amorphous HfO2 with 6.7 OH per nm², reaction O-[C4H12NSi]* + MoCl5 → O-MoCl4* + [C4H12NSi]Cl at a full inhibitor layer of bis(dimethylamino)dimethylsilane (bound by SiMe2(NMe2)2 + H* → SiC4H12N* + C2H7N; 1.7 per nm²), 1.19 nm² cell, gas at 10 Pa by transition-state theory on HSE06-D3(BJ)//r2SCAN+rVV10 (remark: not checked against measurements; an unconfirmed saddle; its electronic state is in doubt; one patch of a glass that a learned potential made; other bonds change too; with estimated vibrations) => log10 of the site-normalized net reaction rate in s⁻¹ at 250 °C, with competing channels neglected 1.7, log10 of the site-normalized net reaction rate in s⁻¹ at 400 °C, with competing channels neglected 0.9, log10 of the site-normalized net reaction rate in s⁻¹ at 550 °C, with competing channels neglected 0.5
isolated W atom on suspended defect-free graphene, strained 4% biaxially in tension, adsorption geometry, 72-atom sheet under periodic boundary conditions by r2SCAN+rVV10 => work function on the side with the atom 4.32 eV
bare Ru(0001), reaction [C4H9S]* + MoO2Cl2 → Cl* + [C4H9S]MoO2Cl* at a full inhibitor layer of butanethiol (bound by BuSH → C4H9S* + ½ H2; 5.7 per nm²), less one molecule per cell,, 1.57 nm² cell by rev-vdW-DF2//r2SCAN+rVV10 (remark: not checked against measurements) => ΔE, separated reactants → adsorbed products -2.49 eV
initially bare C-type (bixbyite) In2O3(111) after HCl adsorption to a surface coverage of 5.1 per square nanometer, A = 1.78 nm² per surface cell by r2SCAN+rVV10 (remark: a rebuilt layer, which a real surface needn't reach) => initial mean Bader charge of surface O later bonded to 1 added H -1.24 e, average Bader charge on surface O atoms with 1 added H, after surface modification -1.27 e, mean interatomic distance, prior to modification, along the O–In back bonds that stay intact, for surface O binding 1 added H 2.127 Å, average length of the unbroken O–In back bonds after surface modification, for surface O atoms with 1 added H attached 2.246 Å
low-density amorphous form of SiO2, reaction Si-O + HF → Si-F + H-O of one molecule with one Si-O bond, one typical bond, r = 1.62 Å, θ(Si–O–Si) = 129°, nearest neighbors of attacked Si: 4 O, of leaving O: 2 Si by r2SCAN on r2SCAN+rVV10 geometries (remark: not checked against measurements; the glass is a bond-switching model) => pre-reactive complex energy relative to the separated reactants (free molecule and empty glass) -0.33 eV
C (space group No. 227), PKA on the C sublattice, [-1 -0.48 0.9] recoil in a 184-atom cell at 0 K, 4-fold C coordination, launched 16° from the vector to a bonded neighbour, initial line of flight passing 0.4 Å from the C atom 1.5 Å ahead by r2SCAN molecular dynamics (remark: not checked against measurements; from the kinematics of one head-on collision with a free atom) => minimum incident Xe ion energy to transfer the threshold displacement energy (any surviving defect) 175 eV, electron beam energy threshold for any lasting displacement damage 239 keV
the aqueous cleavage of the Sn-O bond of Sn(OH)3-OSn(OH)3 (a cluster model of SnO2) by acid hydrolysis with H3O⁺, 4 further explicit waters, etchant at 1 mol/L, hydrolysis by r2SCAN-D4/SMD//B3LYP-D4 (remark: this method missed its lab check; the change with temperature is unreliable; the metal has fewer neighbors than in many solids, so may react far more easily than its film; the metal may hold too few waters; ωB97M-V's barriers on metals are below measured ones; forms with a further bridge, which can be much lower, were left out) => log10 of the Eyring rate constant per bond (s⁻¹) at 80 °C and 1 M etchant 6.2, log10 of the Eyring rate constant per bond (s⁻¹) at 160 °C and 1 M etchant 7.4
SiC (space group F-43m), As on Si's site at the intrinsic stacking fault on (111), charge +1 by PBEsol on rescaled r2SCAN geometries (VASP) (remark: not checked against measurements; uncertain by about 0.01 eV from the potential step across the fault) => dopant segregation energy at the site closest to the fault plane, taken from the side of the polar fault with the lower dopant energy, negative values meaning segregation is favored 0.139 eV, dopant segregation energy at the most favorable site near the fault, taken from the side of the polar fault with the lower dopant energy, negative values meaning segregation is favored 0.033 eV